{"compound": "HfNbRuZn", "space_group": "I4/mmm", "method": "HSE06 hybrid DFT", "electronic density of states near the Fermi level (within about 0.2 eV) [states/eV per atom]": 0.490}
{"compound": "AlAsGaN", "space_group": "R3m", "system": "fixed GaAlNP cell", "method": "r2SCAN meta-GGA", "electronic density of states near the Fermi level (within about 0.2 eV) [states/eV per atom]": 0.095}
{"compound": "Cu₂Ir₂Ni", "space_group": "C2/m", "method": "AM05", "electronic density of states near the Fermi level (within about 0.2 eV) [states/eV per atom]": 0.920, "highest spin moment of any atom [μB]": 0.079}
{"compound": "B₆TaZr₂", "space_group": "P6/mmm", "method": "GGA-PBEsol", "electronic density of states near the Fermi level (within about 0.2 eV) [states/eV per atom]": 0.194, "Voigt–Reuss–Hill shear modulus [GPa]": 229.9, "Young's modulus (Voigt–Reuss–Hill average) [GPa]": 538.2, "elastic tensor component C11 [GPa]": 592.8, "elastic tensor component C12 [GPa]": 83.01, "elastic tensor component C13 [GPa]": 165.7}
{"compound": "Ta₂V₂W", "space_group": "R3̄m", "system": "fixed V₂WMo₂ cell", "method": "HSE06 hybrid DFT", "electronic density of states near the Fermi level (within about 0.2 eV) [states/eV per atom]": 0.980}
{"compound": "Ta3V2N5", "space_group": "P-6m2", "method": "GGA-PBEsol", "electronic density of states near the Fermi level (within about 0.2 eV) [states/eV per atom]": 0.118, "Voigt–Reuss–Hill shear modulus [GPa]": 253.7, "Young's modulus (Voigt–Reuss–Hill average) [GPa]": 614.0, "elastic tensor component C11 [GPa]": 655.4, "elastic tensor component C12 [GPa]": 202.1, "elastic tensor component C13 [GPa]": 150.2}
{"compound": "Al₆CaCu", "space_group": "P4/mmm", "method": "r2SCAN meta-GGA", "electronic density of states near the Fermi level (within about 0.2 eV) [states/eV per atom]": 0.189}
{"compound": "Ge₂Rh", "space_group": "Fm3̄m", "method": "LDA (VWN)", "electronic density of states near the Fermi level (within about 0.2 eV) [states/eV per atom]": 0.414, "avg. Fermi velocity v_F [10⁵ m/s]": 7.248}
{"compound": "Ag₂Ta", "space_group": "Cmcm", "method": "GGA-PBEsol", "electronic density of states near the Fermi level (within about 0.2 eV) [states/eV per atom]": 0.627, "Voigt–Reuss–Hill shear modulus [GPa]": 51.60, "Young's modulus (Voigt–Reuss–Hill average) [GPa]": 139.9, "polarization-averaged intraband plasma energy [eV]": 3.570, "⟨ρλ⟩ (orientational average) [10⁻¹⁶ Ω m²]": 15.70, "ν_VRH": 0.356}
{"compound": "Cu₂Pt₃W", "space_group": "P4/mmm", "method": "GGA-PBEsol", "electronic density of states near the Fermi level (within about 0.2 eV) [states/eV per atom]": 0.569, "Voigt–Reuss–Hill shear modulus [GPa]": 102.7, "Young's modulus (Voigt–Reuss–Hill average) [GPa]": 270.5, "elastic tensor component C11 [GPa]": 416.5, "elastic tensor component C12 [GPa]": 144.8, "elastic tensor component C13 [GPa]": 203.1}
{"compound": "IrTa₂Ti₃", "space_group": "R3̄m", "method": "GGA-PBEsol", "electronic density of states near the Fermi level (within about 0.2 eV) [states/eV per atom]": 0.875, "Voigt–Reuss–Hill shear modulus [GPa]": 81.17, "Young's modulus (Voigt–Reuss–Hill average) [GPa]": 213.5, "elastic tensor component C11 [GPa]": 273.0, "elastic tensor component C12 [GPa]": 111.3, "elastic tensor component C13 [GPa]": 166.0}
{"compound": "2H-S₂Ta", "system": "+3% strain applied along the [112̄0] axis", "method": "r2SCAN+D3(BJ)", "electronic density of states near the Fermi level (within about 0.2 eV) [states/eV per atom]": 0.768, "strain energy per atom [meV per atom]": 9.152, "axial stress under uniaxial loading (tensile positive) [GPa]": 5.058}
{"compound": "Cu₂STe", "space_group": "R3m", "method": "vdW-DF-C09", "electronic density of states near the Fermi level (within about 0.2 eV) [states/eV per atom]": 0.724}
{"compound": "NbGe2", "space_group": "Fddd", "method": "HSE06 hybrid DFT", "electronic density of states near the Fermi level (within about 0.2 eV) [states/eV per atom]": 0.263, "Voigt–Reuss–Hill shear modulus [GPa]": 105.6, "Young's modulus (Voigt–Reuss–Hill average) [GPa]": 258.1, "ν_VRH": 0.223, "longitudinal acoustic velocity (polycrystalline average) [km s⁻¹]": 6.016, "transverse elastic wave velocity in the polycrystal [km s⁻¹]": 3.593}
{"compound": "Ca2FeCo3Si2P2", "space_group": "C2", "system": "+2.4% biaxial strain in the (001) plane", "method": "HSE06 hybrid DFT", "electronic density of states near the Fermi level (within about 0.2 eV) [states/eV per atom]": 0.216, "strain energy per atom [meV per atom]": 13.31, "average in-plane stress (tensile positive) [GPa]": 5.971}
{"compound": "β-BMo", "system": "ε_biax = +3.6% in the (100) plane, all other strains zero", "method": "HSEsol", "electronic density of states near the Fermi level (within about 0.2 eV) [states/eV per atom]": 0.367, "avg. Fermi velocity v_F [10⁵ m/s]": 7.055, "strain energy per atom [meV per atom]": 62.95, "average in-plane stress (tensile positive) [GPa]": 25.66}